[r²SCAN+rVV10] orthorhombic rubidium calcium zirconium oxide Rb2CaZrO4 (Pbcm, #57): formation energy per atom = -2.86 eV per atom
[DFT (r2SCAN)] NaSc2Ti4Nb4N11 (P-3m1): formation energy per atom = -1.69 eV per atom
[r²SCAN+rVV10] Rb4MgCl6 (R-3c): formation energy per atom = -2.30 eV per atom
[DFT (r2SCAN)] tetragonal rubidium magnesium chloride Rb3Mg2Cl7 (I4/mmm, #139): formation energy per atom = -2.24 eV per atom